First-principles data

[r2SCAN+rVV10] fangite (Tl3AsS4), P-for-S substitution (PS): room-temperature spectral width of the acceptor emission = 0.35 eV, Huang-Rhys factor of the defect = 13.7
[DFT (r2SCAN)] Pb3Ta2Nb2O13 (Cm), Tl on Pb's site: room-temperature spectral width of the acceptor emission = 0.52 eV, Huang-Rhys factor of the defect = 14.1
[DFT (r2SCAN)] LuInS3 (R-3, no. 148), P-for-S substitution (PS): room-temperature spectral width of the acceptor emission = 0.39 eV, Huang-Rhys factor of the defect = 19.6
[r2SCAN+rVV10] Cu2ZnSiS4 (Pnma, no. 62), P-for-S substitution (PS): room-temperature spectral width of the acceptor emission = 0.15 eV
[DFT (r2SCAN)] Ba2RhTaO6 (Fm-3m, no. 225), K-for-Ba substitution (KBa): room-temperature spectral width of the acceptor emission = 0.51 eV, Huang-Rhys factor of the defect = 7.2
[DFT (r2SCAN)] KBiW2O8 (C2/c), Nb on W's site: room-temperature spectral width of the acceptor emission = 0.80 eV
[r2SCAN+rVV10] CuZnBr3 (C222, no. 21), Se-for-Br substitution (SeBr): room-temperature spectral width of the acceptor emission = 0.29 eV, Huang-Rhys factor of the defect = 17.5
[DFT (r2SCAN)] InAlS3 (C2/m, no. 12), P-for-S substitution (PS): room-temperature spectral width of the acceptor emission = 0.50 eV, Huang-Rhys factor of the defect = 36.7